Simulation summary

| Crystal | System | Method | Remark | ¹⁷O QCC (C_Q) [MHz] | Quadrupolar asymmetry |
|---|---|---|---|---|---|
| a-InGaZnO<sub>4</sub> at a low density of 5.53 g/cm³ | O atom (bonded to 3 In; 3.74 Å from the defect) at an O vacancy holding one H (charge -1; as H on metal; the missing O was bonded to 1 In, 1 Ga and 2 Zn; nearest metals Zn at 1.9 Å, Ga at 1.9 Å, In at 2.3 Å, Zn at 2.4 Å and Ga at 3.5 Å) | r²SCAN | such values missed their lab check; a learned potential made the glass; it may ionize in a larger cell; metals trap two of the electrons, and in HSE06 such forms are almost never as stable as charge +1 | 5.15 | 0.25 |